DFT results

## amorphous In-Ga-Zn oxide (In:Ga:Zn = 2:3:1), In atom (neighbours O at 2.08, 2.13, 2.16, 2.22 and 2.22 Å; nearest metal Zn at 3.22 Å; 2.46 Å from the defect) at an O vacancy (charge +1; the missing O was bonded to 2 In and 1 Ga; nearest metals Ga at 1.8 Å, In at 2.5 Å, In at 2.5 Å, Zn at 2.9 Å and Ga at 3.0 Å)
HSE06 on r²SCAN geometries results
remark: a learned potential made the glass; it may ionize in a larger cell; this form is never the stable one in HSE06
net s spin on the atom (in its PAW sphere): 0.016 electrons
net p spin on the atom (in its PAW sphere): 0.007 electrons
net d spin on the atom (in its PAW sphere): 0.004 electrons

## low-density amorphous InGaZnO4 (5.24 g/cm³), In atom (neighbours O at 2.01, 2.05 and 2.08 Å; nearest metal In at 3.11 Å; 1.6 Å from the defect) at an O vacancy (charge +1; the missing O was bonded to 3 In and 1 Zn; nearest metals In at 1.6 Å, In at 2.0 Å, In at 2.8 Å, Zn at 2.8 Å and Zn at 3.3 Å)
r²SCAN results
remark: a learned potential made the glass; this form is never the stable one in HSE06
net s spin on the atom (in its PAW sphere): 0.045 electrons
net p spin on the atom (in its PAW sphere): 0.065 electrons
net d spin on the atom (in its PAW sphere): 0.015 electrons

## amorphous In-Ga-Zn oxide (In:Ga:Zn = 1:2:1), Ga atom (neighbours O at 1.82, 1.84, 1.86 and 1.89 Å; nearest metal Ga at 3.07 Å; 4.44 Å from the defect) at an O vacancy (charge +1; the missing O was bonded to 1 In and 2 Ga; nearest metals Ga at 1.7 Å, In at 1.8 Å, Ga at 2.8 Å, Zn at 3.3 Å and Ga at 3.4 Å)
r²SCAN results
remark: a learned potential made the glass; this form is never the stable one in HSE06
net s spin on the atom (in its PAW sphere): 0.002 electrons
net p spin on the atom (in its PAW sphere): 0.002 electrons
net d spin on the atom (in its PAW sphere): 0.001 electrons

## amorphous indium gallium zinc oxide with an atomic ratio of In:Ga:Zn = 1:3:2, Ga atom (neighbours O at 1.80, 1.82 and 1.83 Å; H at 1.74 Å; nearest metal Ga at 3.05 Å; 1.74 Å from the defect) at an O vacancy holding one H (charge 0; as H on metal; the missing O was bonded to 3 Ga; nearest metals Ga at 1.9 Å, Ga at 1.9 Å, Ga at 2.0 Å, Ga at 3.3 Å and Ga at 3.3 Å)
r²SCAN results
remark: a learned potential made the glass; it may ionize in a larger cell; this form is never the stable one in HSE06
net s spin on the atom (in its PAW sphere): 0.010 electrons
net p spin on the atom (in its PAW sphere): 0.014 electrons
net d spin on the atom (in its PAW sphere): 0.004 electrons